Q: What does DFT (PBE) give for cubic FePbGeTaO6 (space group F-43m)?
A: The magnetic moment is 0.25 μB per atom.

Q: What does DFT (PBEsol) give for cubic ordered Zn0.75Cd0.25O (space group Pm-3m)?
A: The density of states within about 0.4 eV of the Fermi level is 0.071 states/eV per atom, the shear modulus (Hill average) is 59.51 GPa, the Young's modulus (Hill average) is 160.1 GPa, the highest zone-centre vibration of the computed cell is 528.2 cm⁻¹, the Poisson's ratio (Hill average) is 0.345 and the longitudinal speed of sound in a polycrystal is 5.887 km/s.

Q: What does r2SCAN+rVV10 give for Ir incorporated on the Co sublattice (Ir(Co)) (14-fold site) in tetragonal ruthenium cobalt silicide (Ru2Co3Si5) (space group P4/mmm) (1 out of 12)?
A: The density of states within about 0.4 eV of the Fermi level is 0.493 states/eV per atom.

Q: What does GFN1-xTB (tight binding) give for tetragonal ordered Sn0.75Si0.25 (space group P-4m2)?
A: The volume is 30.6 Å³ per atom.